Simulation summary

| Formula | Symmetry | Case | Method | Remark | Result |
|---|---|---|---|---|---|
| BaAgSiGe₂ | I4mm | - | LDA | - | mean atomic volume 21.0 Å³ per atom |
| Mg₄SiGeO₈ | F4̄3m | - | WC | doubtful | reciprocal of the direction-averaged inverse hole effective mass 2.105 m_0 |
| NaLaRuH₆ | F4̄3m | [001]–[110] shear strain: +4.5% | LAK | - | computed minimum direct band gap 2.950 eV |
| NbTaMo₄ | Cmmm | [100]–[001] shear strain: +1.5% | vdW-DF2 | - | mean density of states in a window of roughly ±0.2 eV centred on EF 0.486 states/eV per atom; energy difference ΔE with respect to the unstrained lattice 1.505 meV/atom; shear component of the stress tensor 1.827 GPa |